Compound, Space group, Theory, Surface energy [J/m²]
Ca2InN(20-21) slab, No. 194, r²SCAN, 0.57